Computed values

At the r2SCAN + Boltzmann transport with a constant mean free path level, B11 ZrAg (r2SCAN-optimized geometry) (remark: this method missed its lab check; a component's sign depends on the scattering that is assumed) shows an ordinary weak-field Hall coefficient at 295 K (negative if electron-like) (field along a) of 1.69 ×10⁻¹⁰ m³/C, an ordinary weak-field Hall coefficient at 295 K (negative if electron-like) (field along c) of -0.579 ×10⁻¹⁰ m³/C and an ordinary weak-field Hall coefficient at 295 K (negative if electron-like) (averaged over directions) of 0.936 ×10⁻¹⁰ m³/C.

According to r2SCAN on r2SCAN+rVV10 geometries, P-doped 2H-MoSe2 (P63/mmc, 6.25% of Se sites substituted, 2.0×10²¹ cm⁻³) (bulk layered structure, periodically repeated neutral impurities, r2SCAN+rVV10 lattice of the pure host, spin-orbit coupling not included) (remark: not checked against measurements; its carriers are neither clearly free nor bound) has an energy of the conduction valley at 0.25 of the way from K to H relative to the band edge (undoped host) of 0.179 eV, a change on doping in the energy of the conduction valley at 0.25 of the way from K to H relative to the band edge of -0.050 eV and a depth of the valence valley at K below the valence band edge (undoped host) of 0.323 eV.

At the r²SCAN level, a Zn atom (bonded to 4 O; to 5 O without the defect; 2.63 Å from the defect) at an O vacancy holding one H (charge +1; as H on metal; the missing O was bonded to 2 In, 1 Ga and 1 Zn; nearest metals Ga at 1.7 Å, In at 2.1 Å, In at 2.6 Å, Zn at 2.6 Å and Ga at 3.7 Å) in amorphous In-Ga-Zn-O (In:Ga:Zn = 1:3:2) (remark: not checked against measurements; a learned potential made the glass; without the cell's charged background, about 0.2 eV higher per unit of positive charge; with the core hole its sign may differ) shows an initial-state Zn 1s binding-energy shift (relative to its element's mean in the defect-free film) of 0.21 eV and an initial-state Zn 1s binding-energy shift (relative to the same atom without the defect) of 0.24 eV.

According to LAK ΔSCF on r2SCAN geometries, a Ga atom (with a share of the trapped electrons; neighbours O at 1.99, 2.02, 2.13 and 2.26 Å; nearest metal Ga at 2.45 Å; 1.45 Å from the defect) at an O vacancy (charge 0; the missing O was bonded to 3 Ga; nearest metals Ga at 1.4 Å, Ga at 1.5 Å, Ga at 2.3 Å, Ga at 3.2 Å and Ga at 3.6 Å) in amorphous Ga2O3 (a-Ga2O3) (remark: not checked against measurements; a learned potential made the glass) has a core-level Ga 2p binding-energy shift (relative to its element's mean in the defect-free film) of -0.57 eV.